First-principles data

PBEsol ΔSCF on r2SCAN+rVV10 geometries gives a surface Cu atom (bonded to 9 Cu, and to N of the adsorbate; 0.2 Å above the adsorbate-free surface's top heavy atom; one of 2 alike) beside the adsorbed product of the step Ta(NMe2)5 → Ta(NMe2)4* + NMe2* on bare Cu(111) (coverage 1.14 per nm²) (remark: its lab check passed, but had no case like this; the product may have lower forms) a Cu 2p3/2 binding energy (referenced to the Fermi level, calibrated to one measured line) of 932.46 eV and a Cu 2p3/2 BE shift from the substrate signal of -0.35 eV.